| compound | system | method | remark | Hf 4f7/2 binding energy (referenced to the vacuum level of the adsorbate-free surface, calibrated to one measured line) [eV] |
|---|---|---|---|---|
| amorphous HfO2 with 6.7 OH per nm² | surface Hf atom (bonded to 7 O, and to F of the adsorbate; 4.4 Å below the adsorbate-free surface's top heavy atom; one of 2 alike) beside reacted XeF2 (split into Xe (with no bond to the surface) and 2 × F (on Hf)), coverage 0.84 per nm² | HSE06 ΔSCF on r²SCAN+rVV10 geometries | its lab check passed, but had no case like this; one small patch, and a learned potential made the glass; its calibration, in a metal, may not carry over; other products may be lower; less sure for a transition metal in a compound | 20.61 |